First-principles data

Task: estimate the r²SCAN result for SrMgRh2Ge2 [P4mm].
Answer: free-carrier plasma energy without interband screening 3.60 eV, minimum principal-axis bare plasma energy ħω_p,min 3.39 eV, lowest bulk plasmon energy 13.84 eV, solar absorptance of an opaque sample 49 %, visible light transmittance of a 10 nm film 29 % and hyperbolic bandwidth 0.00 eV

Task: estimate the r²SCAN result for HfZr2 [Cmcm].
Answer: free-carrier plasma energy without interband screening 3.74 eV, minimum principal-axis bare plasma energy ħω_p,min 3.56 eV, lowest bulk plasmon energy 9.54 eV, plasmonic FOM (−Re ε/Im ε) at 633 nm 0.02, solar absorptance of an opaque sample 39 % and visible light transmittance of a 10 nm film 16 %

Task: estimate the r²SCAN result for ZrNiPd2 [P4/mmm].
Answer: free-carrier plasma energy without interband screening 2.53 eV, minimum principal-axis bare plasma energy ħω_p,min 2.46 eV, lowest bulk plasmon energy 9.40 eV, solar absorptance of an opaque sample 41 %, visible light transmittance of a 10 nm film 9 % and hyperbolic bandwidth 0.00 eV

Task: estimate the r²SCAN result for Zr3Ru2Rh [P4/mmm].
Answer: free-carrier plasma energy without interband screening 4.44 eV, minimum principal-axis bare plasma energy ħω_p,min 4.35 eV, lowest bulk plasmon energy 11.61 eV, solar absorptance of an opaque sample 43 %, visible light transmittance of a 10 nm film 28 % and hyperbolic bandwidth 0.00 eV

Task: estimate the r²SCAN result for ordered Hf2Ga0.5Al0.5 [P4/mcc].
Answer: free-carrier plasma energy without interband screening 3.75 eV, minimum principal-axis bare plasma energy ħω_p,min 3.08 eV, lowest bulk plasmon energy 16.43 eV, solar absorptance of an opaque sample 46 %, visible light transmittance of a 10 nm film 31 % and hyperbolic bandwidth 0.00 eV

Task: estimate the r2SCAN+rVV10 result for Ca2AuBi [P4/mmm].
Answer: free-carrier plasma energy without interband screening 6.18 eV, minimum principal-axis bare plasma energy ħω_p,min 3.33 eV, lowest bulk plasmon energy 11.57 eV, plasmonic FOM (−Re ε/Im ε) at 633 nm 0.12, solar absorptance of an opaque sample 31 % and visible light transmittance of a 10 nm film 37 %

Task: estimate the r²SCAN result for ScRh6Sb4 [P-6m2].
Answer: free-carrier plasma energy without interband screening 2.46 eV, minimum principal-axis bare plasma energy ħω_p,min 2.38 eV, lowest bulk plasmon energy 19.57 eV, solar absorptance of an opaque sample 49 %, visible light transmittance of a 10 nm film 23 % and hyperbolic bandwidth 0.00 eV

Task: estimate the r²SCAN result for TbIrSi [Pnma].
Answer: free-carrier plasma energy without interband screening 2.78 eV, minimum principal-axis bare plasma energy ħω_p,min 2.39 eV, lowest bulk plasmon energy 17.63 eV, solar absorptance of an opaque sample 53 %, visible light transmittance of a 10 nm film 32 % and hyperbolic bandwidth 0.00 eV

Task: estimate the r²SCAN result for Y3Mg3Pd2Zn [P-62m].
Answer: free-carrier plasma energy without interband screening 3.92 eV, minimum principal-axis bare plasma energy ħω_p,min 2.90 eV, lowest bulk plasmon energy 12.03 eV, plasmonic FOM (−Re ε/Im ε) at 633 nm 0.50, solar absorptance of an opaque sample 34 % and visible light transmittance of a 10 nm film 29 %

Q: What does r²SCAN give for Ca2Rh2Al3 [C2/m]?
A: The free-carrier plasma energy without interband screening is 3.96 eV, the minimum principal-axis bare plasma energy ħω_p,min is 2.89 eV, the lowest bulk plasmon energy is 14.29 eV, the plasmonic FOM (−Re ε/Im ε) at 633 nm is 0.36, the solar absorptance of an opaque sample is 42 % and the visible light transmittance of a 10 nm film is 39 %.

Task: estimate the r²SCAN result for ZrNiCuAl [F-43m].
Answer: free-carrier plasma energy without interband screening 3.48 eV, lowest bulk plasmon energy 15.37 eV, interband absorption edge 0.43 eV, solar absorptance of an opaque sample 48 %, visible light transmittance of a 10 nm film 35 % and average imaginary part of the interband relative permittivity (800–2500 nm) 34

Q: What does r²SCAN give for HfTiRuRh [P4mm]?
A: The free-carrier plasma energy without interband screening is 4.90 eV, the minimum principal-axis bare plasma energy ħω_p,min is 4.42 eV, the lowest bulk plasmon energy is 12.97 eV, the solar absorptance of an opaque sample is 45 %, the visible light transmittance of a 10 nm film is 24 % and the hyperbolic bandwidth is 0.00 eV.

Q: What does r²SCAN give for ordered SrIn0.25Al0.75 [Pmm2]?
A: The free-carrier plasma energy without interband screening is 2.77 eV, the minimum principal-axis bare plasma energy ħω_p,min is 1.70 eV, the lowest bulk plasmon energy is 10.05 eV, the plasmonic FOM (−Re ε/Im ε) at 633 nm is 0.11, the solar absorptance of an opaque sample is 51 % and the visible light transmittance of a 10 nm film is 39 %.

Task: estimate the r²SCAN result for ScZrZnAl [P4mm].
Answer: free-carrier plasma energy without interband screening 2.25 eV, minimum principal-axis bare plasma energy ħω_p,min 1.83 eV, lowest bulk plasmon energy 14.92 eV, solar absorptance of an opaque sample 44 %, visible light transmittance of a 10 nm film 18 % and hyperbolic bandwidth 0.00 eV

Q: What does r²SCAN give for MnFeSi4 [P4/mmm]?
A: The free-carrier plasma energy without interband screening is 2.14 eV, the minimum principal-axis bare plasma energy ħω_p,min is 1.80 eV, the solar absorptance of an opaque sample is 58 %, the visible light transmittance of a 10 nm film is 27 % and the average imaginary part of the interband relative permittivity (800–2500 nm) is 13.

Q: What does r²SCAN give for Zr6RhSb2 [P-62m]?
A: The free-carrier plasma energy without interband screening is 3.32 eV, the minimum principal-axis bare plasma energy ħω_p,min is 2.05 eV, the lowest bulk plasmon energy is 16.77 eV, the solar absorptance of an opaque sample is 44 %, the visible light transmittance of a 10 nm film is 23 % and the hyperbolic bandwidth is 0.00 eV.

Q: What does r²SCAN give for La3Rh7As4 [C2/m]?
A: The free-carrier plasma energy without interband screening is 2.39 eV, the minimum principal-axis bare plasma energy ħω_p,min is 2.19 eV, the lowest bulk plasmon energy is 14.57 eV, the solar absorptance of an opaque sample is 47 %, the visible light transmittance of a 10 nm film is 25 % and the hyperbolic bandwidth is 0.00 eV.

Q: What does r²SCAN give for La2PtSn [Amm2]?
A: The free-carrier plasma energy without interband screening is 2.63 eV, the minimum principal-axis bare plasma energy ħω_p,min is 1.48 eV, the lowest bulk plasmon energy is 12.24 eV, the plasmonic FOM (−Re ε/Im ε) at 633 nm is 0.12, the solar absorptance of an opaque sample is 48 % and the visible light transmittance of a 10 nm film is 31 %.

Task: estimate the r²SCAN result for BaPd5Sn3 [Cmcm].
Answer: free-carrier plasma energy without interband screening 3.21 eV, minimum principal-axis bare plasma energy ħω_p,min 2.85 eV, lowest bulk plasmon energy 11.24 eV, plasmonic FOM (−Re ε/Im ε) at 633 nm 0.41, solar absorptance of an opaque sample 38 % and visible light transmittance of a 10 nm film 33 %

Task: estimate the r²SCAN result for Pd2Pt3 [I4/mmm].
Answer: free-carrier plasma energy without interband screening 7.19 eV, minimum principal-axis bare plasma energy ħω_p,min 6.85 eV, plasmonic FOM (−Re ε/Im ε) at 633 nm 1.1, solar absorptance of an opaque sample 21 %, visible light transmittance of a 10 nm film 19 % and hyperbolic bandwidth 0.00 eV

Q: What does r²SCAN give for Li2Mg2RuPdSn2 [P-4m2]?
A: The free-carrier plasma energy without interband screening is 5.07 eV, the minimum principal-axis bare plasma energy ħω_p,min is 4.41 eV, the lowest bulk plasmon energy is 15.46 eV, the plasmonic FOM (−Re ε/Im ε) at 633 nm is 0.57, the solar absorptance of an opaque sample is 37 % and the visible light transmittance of a 10 nm film is 50 %.

Task: estimate the r²SCAN result for CuGa [Pnma].
Answer: free-carrier plasma energy without interband screening 6.41 eV, minimum principal-axis bare plasma energy ħω_p,min 5.61 eV, lowest bulk plasmon energy 14.71 eV, plasmonic FOM (−Re ε/Im ε) at 633 nm 0.23, solar absorptance of an opaque sample 30 % and visible light transmittance of a 10 nm film 11 %

Q: What does r2SCAN+rVV10 give for ordered Zr0.5Ti0.5Bi2 [I422]?
A: The free-carrier plasma energy without interband screening is 2.10 eV, the minimum principal-axis bare plasma energy ħω_p,min is 1.78 eV, the lowest bulk plasmon energy is 16.69 eV, the solar absorptance of an opaque sample is 41 %, the visible light transmittance of a 10 nm film is 14 % and the hyperbolic bandwidth is 0.00 eV.

Task: estimate the r2SCAN+rVV10 result for Sn4BiSb [Pmmm].
Answer: free-carrier plasma energy without interband screening 9.27 eV, minimum principal-axis bare plasma energy ħω_p,min 8.93 eV, lowest bulk plasmon energy 14.04 eV, plasmonic FOM (−Re ε/Im ε) at 633 nm 1.2, solar absorptance of an opaque sample 13 % and visible light transmittance of a 10 nm film 13 %